DFT results

We ran PBEsol on intermetallic NbMo4Co [F-43m, #216] (remark: not the ground state) and found that its bulk modulus is 209 GPa.
We ran HSE06+D3(BJ) on PbH3BrClF [Pnma, #62] (external pressure of 2 GPa) and found that its calculated band gap is 3.85 eV.
We ran PBEsol on A15 Nb3Pt ((110)-plane biaxial strain: -1%) and found that its density of states within about 0.2 eV of the Fermi level is 1.238 states/eV per atom, its energy relative to the unstrained cell is 3.561 meV/atom and its mean in-plane stress, positive in tension is -3.534 GPa.
When TiVNi2Si4 [I4/mmm] is calculated with r2SCAN, the volume is 12.1 Å³ per atom.
When intermetallic ZrFeCoGa [F-43m, #216] is calculated with PBEsol, the density of states within about 0.2 eV of the Fermi level is 0.237 states/eV per atom, the mean Fermi velocity is 2.466 10⁵ m/s, the shear modulus (Hill average) is 97.30 GPa, the Young's modulus (Hill average) is 249.7 GPa, the elastic constant C11 is 316.8 GPa and the elastic constant C12 is 129.7 GPa.
We ran PBEsol+DMFT on ScInGaTiO6 [R3, #146] (lattice fixed to that of ScInGaCrO6) and found that its calculated band gap is 0.67 eV.
When C6H6Cl6FeO9Ru2 [P-1] (at 1 GPa) is calculated with r2SCAN+rVV10, the magnetic moment is 0.13 μB per atom.
When intermetallic La8Hg2Ag [C2/m, #12] is calculated with PBEsol, the volume is 30.4 Å³ per atom.
We ran PBEsol+DMFT on the chromium telluride CrTe2 [C2/m, #12] (lattice fixed to that of VTe2) and found that its calculated band gap is 0.00 eV.
When intermetallic PtFe4Ni3 [C2, #5] is calculated with r2SCAN, the density of states within about 0.2 eV of the Fermi level is 0.742 states/eV per atom, the spin polarisation near the Fermi level is -65.16 % and the largest spin moment on one atom is 2.995 μB.
We ran MACE-MPA-0 (machine-learned potential) on the nickel aluminum silicide Ni12AlSi3 [P4/mmm, #123] and found that its formation energy is -0.44 eV per atom.
We ran LDA on ordered Ta0.5Nb0.5Te2 [R3m, #160] and found that its volume is 24.9 Å³ per atom.